Calculated properties

Formula  Symmetry  System  Method  Remark  Result
trigonal ordered AlAs0.125Sb0.875  P3m1  Cd substituting for Al (CdAl) (site 6 of 8), 1 in every 32 substituted  r²SCAN+D4  doubtful: the moment doesn't fit the electron count, so bands are partly filled on this k-mesh  net spin magnetic moment per cell 0.556 μB; largest local magnetic moment (spin contribution) 0.068 μB
tetragonal Ta2Co2Al  P4/mbm  (1 0 0) slab, film 6.8 angstroms in thickness  r2SCAN meta-GGA  -  surface energy σ 2.8 J/m2
tetragonal CuAu5Sn4  I4  (1 1 0) slab, film 11.8 angstroms in thickness  DFT (PBEsol)  -  electronic density of states near the Fermi level (within about 0.2 eV) 0.362 states/eV per atom
Li3NbO4  I-43m  Mo substituting for Nb, 1 in 4  DFT (PBEsol)  -  net spin magnetic moment per cell 1 μB; largest local magnetic moment (spin contribution) 0.500 μB
orthorhombic Ba2MgGa4Al3  C222  Ge substituting for Ga (GeGa) (site 3 of 3), 1 in every 12 substituted  PET-OMat-S (machine-learned potential)  -  energy of substitution -0.2 eV
monoclinic Ag7AuAl2Sb  Cm  -  DFT (PBEsol)  -  calculated electronic band gap 0.0 eV
rhombohedral La2YSc  R3m  (11-20) slab, film 5.3 angstroms in thickness  HSE06 hybrid DFT  doubtful: it includes the strain energy of another functional's geometry  surface energy σ 0.9 J/m2
orthorhombic V3Mo  Cmcm  (0 1 0) slab, film 16.8 angstroms in thickness  r²SCAN+SOC  -  surface energy σ 2.8 J/m2
open-framework Si (Si24)  Cmcm  Mo substituting for Si (site 3 of 3), 1 in 36  r2SCAN meta-GGA  -  a 3.837 angstrom; cell length b 10.76 angstrom; cell length c 12.76 angstrom; average distance from the dopant site to its 4 nearest neighbors 2.450 angstrom; atomic volume change ΔΩ/Ω0 1.152 %
TlSe-type InGaSe2  I4/mcm  neutral Ga vacancy, 32-atom cell, from the pure elements  PET-OMAD-S (machine-learned potential)  -  formation energy E_f 2.2 eV
perovskite barium tin oxide  -  Gd substituting for Ba (GdBa), 12.5% Gd doping  DFT (PBEsol)  -  a 4.129 angstrom; average distance from the dopant site to its 12 nearest neighbors 2.814 angstrom; atomic volume change ΔΩ/Ω0 0.539 %
orthorhombic W4Mo4Cr  Fmmm  (0 1 0) slab, film 18.7 angstroms in thickness  SG4  -  electronic density of states near the Fermi level (within about 0.2 eV) 0.675 states/eV per atom